DFT results

pristine Cu(111), reaction [C4H9O3P]H* + Ru(EtCp)2 → [C4H9O3P]Ru(EtCp)* + EtCpH (Ru(EtCp)2 = bis(ethylcyclopentadienyl)ruthenium) at a full inhibitor layer of butylphosphonic acid (bound by BuPO3H2 → PC4H10O3* + ½ H2; 5.4 per nm²), less one molecule per cell,, surface cell area 1.48 nm², p = 10 Pa by transition-state theory on r²SCAN+rVV10 (remark: not checked against measurements; a higher saddle may lie on the way; no saddle was found; the products lie above the transition state; the reference layer relaxed to a lower form; with estimated vibrations) → log10 of the net rate per site in s⁻¹, ignoring competing reactions (150 °C) -29.0, log10 of the net rate per site in s⁻¹, ignoring competing reactions (250 °C) -22.6, log10 of the net rate per site in s⁻¹, ignoring competing reactions (350 °C) -18.4
pristine W(110), reaction C8H17S* + H2O → OctSH + OH* at a full inhibitor layer of 1-octanethiol (bound by OctSH → C8H17S* + ½ H2; 6.1 per nm²), slab cell with a surface area of 1.48 nm² by r²SCAN+rVV10 → H-S distance at the transition state (a bond that the reaction forms) 1.57 Å, O-H distance at the transition state (a bond that the reaction breaks) 1.31 Å, S-W distance at the transition state (a bond that the reaction breaks, shortest of 3) 2.54 Å, S-W distance at the transition state (a bond that the reaction breaks, longest of 3) 3.17 Å, lower bound on the transition state's imaginary frequency 923 cm-1, zero-point correction to the transition-state energy (relative to the separated reactants) -0.06 eV
β-Si3N4(0001) with 6.0 OH and 6.0 NH per nm², carrying the product of Ru(chd)(CO)3 → Ru(chd)(CO)2* + CO, reaction Ru(chd)(CO)2* + H2 → RuH(CO)2(chd·H)* (and then RuC8H10O2 leaves to the gas), surface cell area 1.50 nm², p = 10 Pa by transition-state theory on r²SCAN+rVV10 (remark: not checked against measurements; a higher saddle may lie on the way; a lower path may exist; an unconfirmed saddle; an upper limit; the adsorbed and transition states count from slightly different forms of the surface; the reference surface relaxed to a lower form; the saddle may be that of another motion; the slab has a lower form; with estimated vibrations) → log10 of the net rate per site in s⁻¹, ignoring competing reactions (150 °C) -8.9, log10 of the net rate per site in s⁻¹, ignoring competing reactions (250 °C) -6.6, log10 of the net rate per site in s⁻¹, ignoring competing reactions (350 °C) -5.0, log10 of the net rate per site in s⁻¹, ignoring competing reactions (450 °C) -3.9
clean TiN(100) surface, reaction C4H10N* → C4H9N + H* at a full inhibitor layer of butylamine (bound by BuNH2 → C4H10N* + ½ H2; 5.6 per nm²), slab cell with a surface area of 1.78 nm² by transition-state theory on optB88-vdW//r²SCAN+rVV10 (remark: r2SCAN+rVV10 missed its lab check on layers' densities and losses) → Arrhenius activation energy of the forward reaction (250 °C) 1.00 eV, log10 of the rate constant of the forward reaction in s⁻¹ (250 °C) 3.0, log10 of the reverse rate constant in s⁻¹ (250 °C) 12.3, Arrhenius activation energy of desorption of the gaseous product (250 °C) 1.27 eV, log10 of the rate constant of desorption of the gaseous product in s⁻¹ (250 °C) 6.2
aminated m-HfO₂(001) with 3.8 bridging NH₂/nm² and 3.8 bridging OH/nm², reaction [C6H6N]* + MoO2Cl2 → Cl* + [C6H6N]MoO2Cl at a full inhibitor layer of aniline (bound by aniline + NH2* → C6H6N* + NH3; 3.8 per nm²), surface cell area 1.06 nm², p = 10 Pa by transition-state theory on optB88-vdW//r²SCAN+rVV10 (remark: not checked against measurements; an unconfirmed saddle; the slab has a lower form; with estimated vibrations) → Arrhenius activation energy of the reaction from the adsorbed state (400 °C) 1.14 eV, log10 of the rate constant of the reaction from the adsorbed state in s⁻¹ (400 °C) 3.3, log10 of the reverse rate constant in s⁻¹ (400 °C) 6.9, log10 of the reaction probability per collision (400 °C) -9.4
amorphous SiO2 with 4.1 OH per nm², carrying the product of O-H* + Mo(PhEt)2 → O-Mo(PhEt)(PhEt·H)*, reaction Mo(PhEt)(PhEt·H)* + H2 → MoH(PhEt)(PhEt·H)* + H* (with that H on an atom that held the fragment, and then MoC16H22 leaves to the gas), 1.45 nm² cell, gas at 10 Pa by transition-state theory on rev-vdW-DF2//r²SCAN+rVV10 (remark: not checked against measurements; one patch of a glass that a learned potential made; the precursor's own reaction is doubtful; the slab has a lower form) → Arrhenius activation energy of desorption of the gaseous product (250 °C) 1.17 eV, log10 of the rate constant of desorption of the gaseous product in s⁻¹ (250 °C) 8.6
bare Ru(0001), reaction Ru(EtCp)2 → C14H17Ru* + H* (by C-H scission; Ru(EtCp)2 = bis(ethylcyclopentadienyl)ruthenium) at a full inhibitor layer of (tert-butyl)(dimethylamino)dimethylsilane (bound by SiMe2(tBu)(NMe2) → SiC8H20N* + ½ H2; 1.9 per nm²), 1.57 nm² cell, gas at 10 Pa by transition-state theory on rev-vdW-DF2//r²SCAN+rVV10 (remark: not checked against measurements; an unconfirmed saddle; assumes that the H is carried off; the inhibitors move aside, over an unknown barrier; with estimated vibrations) → log10 of the net rate per site in s⁻¹, ignoring competing reactions (150 °C) -15.7, log10 of the net rate per site in s⁻¹, ignoring competing reactions (250 °C) -13.1, log10 of the net rate per site in s⁻¹, ignoring competing reactions (350 °C) -11.2
hydroxylated wz-ZnO(0001) slab with a bridging OH surface density of 5.6 nm⁻², (cyclopentadienyl)tris(dimethylamido)hafnium adsorbed, slab cell with a surface area of 1.08 nm² by transition-state theory on r²SCAN+rVV10 (remark: not checked against measurements; a lower, reacted state exists; includes a rearrangement of the surface; the adsorbed molecule has a nearly broken bond; the polar slab has an unscreened field) → Arrhenius activation energy of molecular desorption (250 °C) 2.19 eV, log10 of the prefactor of molecular desorption in s⁻¹ (250 °C) 22.9, log10 of the rate constant of molecular desorption in s⁻¹ (150 °C) -3.3, log10 of the rate constant of molecular desorption in s⁻¹ (250 °C) 1.7, log10 of the rate constant of molecular desorption in s⁻¹ (350 °C) 5.1, log10 of the rate constant of molecular desorption in s⁻¹ (450 °C) 7.6
native cobalt oxide, modelled as wurtzite CoO(0001) with 5.7 bridging OH/nm², tetrakis(dimethylamido)hafnium adsorbed on a full inhibitor layer of 3-hexyne (bound by hexyne + H* → C6H11*; 2.8 per nm²), less one molecule per cell,, slab cell with a surface area of 1.40 nm² by transition-state theory on optB88-vdW//r²SCAN+rVV10 (remark: not checked against measurements; it binds more strongly between the inhibitors; rates may be too high at low temperature; this method nearly closes the oxide's gap; with estimated vibrations) → Arrhenius activation energy of molecular desorption (250 °C) 1.08 eV, log10 of the rate constant of molecular desorption in s⁻¹ (150 °C) 6.2, log10 of the rate constant of molecular desorption in s⁻¹ (250 °C) 8.7, log10 of the rate constant of molecular desorption in s⁻¹ (350 °C) 10.4
H-covered Si₀.₅Ge₀.₅(100)-(2×1) in which both atoms of every dimer carry one H each, reaction Ge-H* + MoF6 → Ge-F* + MoHF5, slab cell with a surface area of 1.22 nm² by r²SCAN+rVV10 (remark: not checked against measurements; one random arrangement of the alloy) → reaction energy (from the separated reactants to the adsorbed products) 0.13 eV, reaction energy (from the separated reactants to the separated products) 0.94 eV, desorption energy of the gaseous product 0.81 eV
Si(100)-(2×1), with one H on each dimer atom, reaction Ru(acac)2(CO)2 → Ru(acac)(CO)2* + acac* (opening one of the surface's Si-Si bonds; Ru(acac)2(CO)2 = bis(acetylacetonato)dicarbonylruthenium), 2.36 nm² cell by r²SCAN+rVV10 (remark: not checked against measurements; other bonds change too) → reaction energy (from the separated reactants to the adsorbed products) 0.51 eV
clean distorted cubic-phase TaN(100), HfCl4 adsorbed on a full inhibitor layer of aniline (bound by aniline → C6H6N* + ½ H2; 3.9 per nm²), less one molecule per cell,, slab cell with a surface area of 1.54 nm² by transition-state theory on r²SCAN+rVV10 (remark: not checked against measurements; its electronic state is in doubt; the ideal slab's distortion is peculiar to this cell; with estimated vibrations) → Arrhenius activation energy of molecular desorption (250 °C) 2.92 eV, log10 of the prefactor of molecular desorption in s⁻¹ (250 °C) 18.0, log10 of the rate constant of molecular desorption in s⁻¹ (150 °C) -16.8, log10 of the rate constant of molecular desorption in s⁻¹ (250 °C) -10.2, log10 of the rate constant of molecular desorption in s⁻¹ (350 °C) -5.7